- one NH3 molecule on free-standing monolayer h-BN with a ten-atom hole (two fused rings) whose 8 rim atoms each carry one H, the relaxed defect's two sides differ, and one is called the upper: RPBE-D3(0) on r2SCAN+rVV10 geometries (remark: r2SCAN+rVV10 missed its lab check on the few such cases measured; a lower path may be missing; partly strain, at r2SCAN+rVV10's lattice constant; only a gas that has settled in a well meets a barrier) ΔETS for permeation (vs. free gas) -0.22 eV
- isolated xenon atom on freestanding graphene with a one-ring, six-atom nanopore whose 6 rim carbons are replaced by nitrogen: RPBE-D3(0) on r2SCAN+rVV10 geometries (remark: r2SCAN+rVV10 missed its lab check on the few such cases measured; partly strain, at r2SCAN+rVV10's lattice constant) ΔETS for permeation (vs. free gas) 2.45 eV, permeation barrier from the physisorbed state 2.65 eV